Co1 Hf24 N24 Ta24 (Fmm2, No. 42), NM calculation by r2SCAN meta-GGA => heat of formation -1.15 eV atom⁻¹
Br2 Ca2 Cu1 O2 (I4/mmm, No. 139) by r2SCAN+rVV10 => volumetric mass density 4.38 g cm⁻³, decomposition energy ΔEd (compound minus competing phases) -15 meV atom⁻¹, cohesive energy 4.66 eV atom⁻¹